Simulation summary

DFT (HSE06) run on FeNbTe₃ (iron niobium telluride) (P2₁/m, #11), start: HSE06 finished: energy gap E_g of the HSE06 starting point for one-shot GW = 0.49 eV
r2SCAN+rVV10 run on BaAg2BiSb (P4/nmm) finished: K_0 = 56 GPa
HSE run on Cu2ZnGeTe4 (I-42m) finished: calculated minimum vertical gap between the valence and conduction bands = 0.58 eV, calculated electronic band gap E_g with SOC included = 0.28 eV, ρ = 5.86 g/cm^3, energy relative to competing phases = -3 meV atom⁻¹ [experiment: density 6.067 g/cm³ (stannite, 300 K, X-ray)]
r²SCAN run on intermetallic BaPt (P6₃/mmc, #194), (101̄0)-oriented surface finished: specific surface energy = 0.6 J m⁻²
r2SCAN+rVV10 run on CsNa₂AuS₂ (cesium sodium gold sulfide) (Pnnm, #58) finished: ρ = 4.13 g/cm^3, energy relative to competing phases = 44 meV atom⁻¹, cohesive energy = 3.20 eV atom⁻¹
r2SCAN+rVV10 run on HgPo (Fm3̄m, #225) finished: magnetization M = 0.0 μB per atom
RPBE run on ScHf2Sb (I-4), (110) surface, slab: large finished: RPBE adsorption energy of H = -0.88 eV
r²SCAN run on intermetallic Ta₂Ru (I4/mmm, #139) finished: maximum local magnetic moment = 0.23 μ_B, μ_0M_s = 0.05 T, unsigned degree of spin polarisation at E_F = 42 %, magnetic energy difference ΔE = E_other − E_FM (lowest-energy other order) = 6 meV per magnetic atom